Computed values

Y2TiO5 (Pnma) by r²SCAN => heat of formation -3.64 eV atom⁻¹